According to r2SCAN, orthorhombic Zr3Hf2Ge5 (Cmcm, orthorhombic) has a net magnetic moment μ of 0.00 μB per atom.